We ran r²SCAN on FeCo2InC (space group P4/mmm) and found that its unscreened free-carrier plasma energy ħω_p is 3.55 eV, its lowest bulk plasmon energy is 15.51 eV, its solar absorptivity of the opaque material is 50 %, its T<sub>lum</sub> (film thickness 10 nm) is 28 %, its width of the energy range where the principal components of Re ε differ in sign is 0.00 eV and its interband ε<sub>2</sub> averaged over 800–2500 nm is 24. When CaYIr<sub>4</sub>Ge<sub>4</sub> (space group P4/mmm) is calculated with r²SCAN, the unscreened free-carrier plasma energy ħω_p is 4.27 eV, the lowest principal unscreened plasma frequency is 3.68 eV, the lowest bulk plasmon energy is 16.28 eV, the solar absorptivity of the opaque material is 49 %, the T<sub>lum</sub> (film thickness 10 nm) is 33 % and the width of the energy range where the principal components of Re ε differ in sign is 0.00 eV. When Au2Zn8Ga (space group C2/m) is calculated with r²SCAN, the unscreened free-carrier plasma energy ħω_p is 7.72 eV, the lowest principal unscreened plasma frequency is 6.45 eV, the lowest bulk plasmon energy is 11.66 eV, the plasmonic figure of merit −ε′/ε″ at 633 nm is 1.4, the solar absorptivity of the opaque material is 18 % and the T<sub>lum</sub> (film thickness 10 nm) is 17 %. We ran r²SCAN on Pt3Se4 (space group Fd-3m) and found that its unscreened free-carrier plasma energy ħω_p is 2.24 eV, its lowest bulk plasmon energy is 20.34 eV, its solar absorptivity of the opaque material is 47 %, its T<sub>lum</sub> (film thickness 10 nm) is 23 % and its interband ε<sub>2</sub> averaged over 800–2500 nm is 24.